Computed values

Calculations on LiMnIrO6 (space group P-31c) with GGA-PBEsol (remark: doubtful) yield a net magnetic moment μ of 0.1 μB per atom.